r2SCAN+rVV10 with HSE06 band edges gives a bilayer with WSeS on top of PtTeSe a conduction band offset of the top layer with respect to the bottom layer of 0.515 eV.
r2SCAN+rVV10 with HSE06 band edges predicts that a bilayer with TiNBr on top of ZrNBr has a conduction band offset of the top layer with respect to the bottom layer of -0.929 eV.
r2SCAN+rVV10 with HSE06 band edges predicts that a bilayer with MoSSe on top of WSSe has a conduction band offset of the top layer with respect to the bottom layer of -0.319 eV.
r2SCAN+rVV10 with HSE06 band edges predicts that BiOBr on WSi2N4 has a conduction band offset of the top layer with respect to the bottom layer of -1.927 eV.